| crystal | space group | theory | single-crystal elastic constant C46 [GPa] |
|---|---|---|---|
| BiBa3Sb | P21/c | r2SCAN+rVV10 | 1.9 |